Calculated properties

| crystal | symmetry | case | functional | remark | result |
|---|---|---|---|---|---|
| TiMoRu3Co3 intermetallic | P4mm | - | DFT-r2SCAN | - | density 10.21 g/cm^3; mean nearest-neighbor separation 2.555 angstrom; cell parameter a 3.700 angstrom; unit-cell parameter c 7.412 angstrom; mean distance between the cobalt site and the 12 closest atoms 2.575 angstrom |
| InB3As4 | P-43m | - | PBE+D3 | - | wavenumber of the lowest-lying optical phonon at the Brillouin zone centre (negative if imaginary) 95.65 cm⁻¹ |
| Sr3SiS | P3m1 | at 4 GPa | DFT-PBEsol | - | relative volume change -14.94 % |
| Hf7V intermetallic | P-6m2 | - | DFT-PBEsol | doubtful | mean atomic volume 21 Å³ per atom |
| CoFe intermetallic | R-3m | - | DFT-r2SCAN | doubtful: it includes the strain energy of another functional's geometry | ΔH_f 0.0 eV per atom |
| niobium arsenide (NbAs) | I41md | - | DFT-r2SCAN | - | wavenumber of the lowest-lying optical phonon at the Brillouin zone centre (negative if imaginary) 147.8 cm⁻¹ |
| cobalt platinum silicide (CoPt2Si6) | P-3m1 | - | revPBE | - | DOS within ~0.2 eV of E_F 0.177 states/eV per atom |
| PtPdGeSi | Pmc21 | - | SevenNet-0 (machine-learned potential) | - | wavenumber of the lowest-lying optical phonon at the Brillouin zone centre (negative if imaginary) 23.65 cm⁻¹ |
| NaMgFeF6 | P-31c | - | DFT-r2SCAN | - | largest local magnetic moment (spin contribution) 4.290 μ_B |
| tungsten molybdenum chromium nitride (W3Mo2CrN6) | C2/m | +1.2% isotropic strain within the (001) plane | MACE-MPA-0 (machine-learned potential) | - | mean atomic volume 10 Å³ per atom |
| scandium copper chromium sulfide (ScCuCr2S4) | P4/mmm | at 5 GPa | RPBE | - | largest local magnetic moment (spin contribution) 0.424 μ_B |
| AgAlTe2 | P-3m1 | - | PET-OMat-S (machine-learned potential) | - | elastic stiffness c44 1.68 GPa; ν (Hill average) 0.442; longitudinal sound speed in the polycrystalline material 3.131 km s⁻¹; isotropic aggregate V_S 1.011 km s⁻¹; θ_D from the mean sound velocity 116.5 K |